Calculated properties

Within DFT-LDA, B1 germanium carbide (+1.5% (001) biaxial strain) is found to have a lowest optical phonon at the zone centre (negative if imaginary) of -63.12 cm⁻¹. scheelite-type potassium pertechnetate (space group I4<sub>1</sub>/a) (at 12 gigapascals) was studied in r2SCAN meta-GGA (remark: without LO-TO splitting), where its top optical phonon equals 985 cm⁻¹. Na<sub>6</sub>SbBi (space group P-6m2) (+1% [0001] uniaxial strain) was studied in PET-MAD-S 1.6 (machine-learned potential) (remark: without LO-TO splitting), where its top optical phonon equals 194 cm⁻¹. Within PBE+D3(BJ), HfTaSe<sub>4</sub> (space group P2/m) is found to have a lattice constant a of 6.088 Å, a lattice constant b of 3.561 Å, a lattice constant c of 6.193 Å, a density of 8.353 g/cm³, a mean distance to the nearest neighbour of 2.613 Å and a β of the conventional cell of 90.05 °. A 2D form of InGaSe<sub>2</sub> (in-plane ε<sub>xx</sub> = ε<sub>yy</sub> = +1.5%) was studied in GGA-PBEsol, where its mean electron mass equals 0.16 electron masses. Within LAK, NbMo2CrN4 (space group P2/m) (+3% biaxial strain in the (100) plane) (remark: doubtful) is found to have a density of states within about 0.2 eV of the Fermi level of 0.358 states/eV per atom, a spin polarisation near the Fermi level of -5.17 % and a largest spin moment on one atom of 2.347 μB. In2GaPAs2 (space group Imm2) was studied in PET-OMat-S (machine-learned potential), where its energy of formation equals -0.3 eV per atom. Ge<sub>3</sub>Si<sub>3</sub>N<sub>8</sub> (space group C2) was studied in DFT-LDA, where its theoretical band gap equals 2.7 eV.